When the gas-phase dissociative ionization e⁻ + InMe(SMe) → In(SMe) + CH3⁺ + 2 e⁻ is calculated with B2GP-PLYP-D3(BJ)//ωB97X-D3(BJ) (remark: not checked against measurements), the reaction threshold energy from thermochemistry at 0 K is 10.54 eV.
When C in place of N in the TiN(111)/Hf0.5Zr0.5O2 (orthorhombic)/TiN(111) heterostructure with a surplus of 5.6 O per nm² (1.1 Å inside the electrode from interface 1, at a site bonded to 6 Ti, 6.3×10¹³ per cm²) is calculated with LAK (remark: one site in one model; the oxide holds a little charge at the Fermi level; only its sign was checked against measurements), the shift of the metal/oxide barrier for electrons (positive toward higher effective work function) is 0.00 eV.
When Cr interstitial within a freestanding 2H-MoTe2 monolayer is calculated with r2SCAN+rVV10 (remark: not checked against measurements), the neutral defect formation energy referenced to bcc Cr is 1.58 eV.
We ran B2GP-PLYP-D3(BJ)//ωB97X-D3(BJ) on the gas-phase dissociative ionization e⁻ + TaCl3Br → TaCl3⁺ + Br + 2 e⁻ (remark: not checked against measurements) and found that its reaction threshold energy from thermochemistry at 0 K is 11.28 eV.
When the reaction In* + F* + CH3OH(g) → In(OCH3)* + HF(g) at a top In atom (originally bonded to 3 O and 3 F) on fluorine-terminated bixbyite-type In2O3(111) with a F surface density of 3.4 nm⁻² (1.78 nm² cell) is calculated with rev-vdW-DF2//r2SCAN+rVV10 (remark: not checked against measurements), the reaction energy of the ligand's uptake is -0.02 eV.
We ran B2GP-PLYP-D3(BJ)//ωB97X-D3(BJ) on the gas-phase bond fission of GeClI3 yielding GeI3 + Cl (remark: not checked against measurements) and found that its bond dissociation energy (BDE) at 0 K is 3.47 eV.
We ran r2SCAN on near-interfacial V_O defect containing 2 added H atoms, a-Al2O3 on a-InGaZnO4 (6.4 Å into the amorphous InGaZnO4 from interface 1) (remark: one site in one model; the defect moves or rebonds away from this site; a lower structure may be missing; the passivant doesn't stay bonded at the defect; its depth differs with its charge; not checked against measurements) and found that its reaction energy of passivation with H2 as the atomic reservoir, E_F at midgap of amorphous InGaZnO4 (negative if exothermic) is -2.04 eV.
We ran harmonic transition-state theory on optB88-vdW//rev-vdW-DF2 on SiCl3CH3* dissociation into CH3* and SiCl3* on W(110) (remark: the same calculation in rev-vdW-DF2 missed its lab check on barriers; the path may rise further; only an estimate, as no saddle converged; further bonds break past the saddle) and found that its log₁₀ of the forward rate constant k_f (s⁻¹) at 200 °C is 11.2, its log₁₀ of the forward rate constant k_f (s⁻¹) at 300 °C is 11.3, its log₁₀ of the forward rate constant k_f (s⁻¹) at 400 °C is 11.5, its log10 of the backward rate constant in site⁻¹ s⁻¹ at 300 °C and unit coverages is -1.5 and its log10 of the reaction probability per incident gas molecule at 300 °C is -0.1.
We ran rev-vdW-DF2 on the surface reaction Al(acac)Cl2(ads) → AlCl2(ads) + acac(ads) on NiAl(110) with Al/Ni termination (acac: acetylacetonate) (remark: this method missed its lab check) and found that its barrier height from the adsorbed reactant to the transition state is 0.75 eV and its transition-state energy relative to the gas-phase reactant is -0.30 eV.
When the gas-phase abstraction MoBr4 + SiH3 → MoBr3 + SiH3Br is calculated with transition-state theory with Eckart tunneling on r2SCAN-D4//ωB97X-D3(BJ) (remark: not checked against measurements; in ωB97M-V at 300 °C it's limited by collisions, so only an upper bound; overstated, as the saddle lies below the reactants), the log₁₀[k_∞(100 °C)/(cm³ molec⁻¹ s⁻¹)] is -9.7, the log₁₀[k_∞(200 °C)/(cm³ molec⁻¹ s⁻¹)] is -10.3, the log₁₀[k_∞(300 °C)/(cm³ molec⁻¹ s⁻¹)] is -10.8 and the log₁₀[k_∞(400 °C)/(cm³ molec⁻¹ s⁻¹)] is -11.2.
When the gas-phase oxidative addition Rh(C2H4)Cp + CH4 → RhH(C2H4)(CH3)Cp is calculated with transition-state theory with Eckart tunneling on ωB97M-V//ωB97X-D3(BJ) (remark: this method missed its lab check on rates; may be far slower at low pressure), the log₁₀[k_∞(100 °C)/(cm³ molec⁻¹ s⁻¹)] is -13.9, the log₁₀[k_∞(200 °C)/(cm³ molec⁻¹ s⁻¹)] is -13.7, the log₁₀[k_∞(300 °C)/(cm³ molec⁻¹ s⁻¹)] is -13.5 and the log₁₀[k_∞(400 °C)/(cm³ molec⁻¹ s⁻¹)] is -13.4.
We ran r2SCAN+rVV10 on a Mg interstitial defect (Mg_{i}) in h-BN (remark: this charge state isn't settled) and found that its shortest Mg–N separation, defect charge -1 is 2.07 angstrom.
When the O–Ge complex (O_{i}–Ge_{Si}) in α-quartz SiO2 (P3221) (charge +2, spin 1, about C1 symmetry, nucleus: O with 2 Si at 1.62 Å, 2.93 Å from the atom with the most spin) is calculated with DD-PBE0 on HSE06 geometries, the isotropic hyperfine parameter a for ¹⁷O is -1.34 MHz, the anisotropic ¹⁷O hyperfine coupling constant b (A∥ = a + 2b) is -0.69 MHz, the ¹⁷O quadrupolar coupling constant C_Q is -5.41 MHz and the net spin within the atom's Voronoi cell is 0.004 electrons.
When the N–F complex (NO–FO) in ZnGaInO4 (P2/m) (Ga and Zn ordered in rows, charge 0, on the O site with 2 Ga at 1.88 to 2.15 Å and 2 Zn at 1.97 Å and the O site with 2 Ga at 1.89 to 1.90 Å and 2 Zn at 1.99 to 2.34 Å) is calculated with r2SCAN (remark: such values missed their lab check, which had only other elements), the initial-state Zn 2p core-level shift ΔE_B with respect to the perfect crystal for the atom at 1.6 Å from the defect centre is 0.07 eV, the initial-state Ga 2p core-level shift ΔE_B with respect to the perfect crystal for the atom at 1.8 Å from the defect centre is -0.08 eV, the initial-state Ga 2p core-level shift ΔE_B with respect to the perfect crystal for the atom at 2.7 Å from the defect centre is 0.43 eV, the initial-state Zn 2p core-level shift ΔE_B with respect to the perfect crystal for the atom at 2.8 Å from the defect centre is 0.37 eV, the initial-state Ga 2p core-level shift ΔE_B with respect to the perfect crystal for the atom at 2.9 Å from the defect centre is -0.26 eV and the initial-state Zn 2p core-level shift ΔE_B with respect to the perfect crystal for the atom at 3.0 Å from the defect centre is -0.13 eV.
When the gas-phase reaction ZnH(NiPr2) → ZnH(NHiPr) + propene is calculated with ωB97M(2)//PBE0-D3(BJ) (remark: not checked against measurements), the enthalpy change of the reaction at 298 K is 78.6 kJ/mol.
We ran HSE06 on r2SCAN geometries on an O atom (bonded to 3 In and 1 Ga at 1.86 to 2.41 Å) in amorphous In-Ga-Zn-O (In:Ga:Zn = 3:2:1) (defect-free, quenched sample 2) (remark: such values missed their lab check; a learned potential made the glass) and found that its ¹⁷O quadrupole coupling C_Q (eQV_zz/h) is -3.12 MHz.